a single Ir adatom at a close-packed step of Pt(100) was studied in r2SCAN+rVV10 (remark: the adatom is metastable, as it's lower once it enters or rearranges the surface; functionals disagree on its spin), where its distance to the nearest Pt atom at the step's foot equals 2.54 Å, its Bader atomic charge at the step foot equals 0.15 e and its absolute Hirshfeld spin moment at the foot of the step equals 1.13 μB.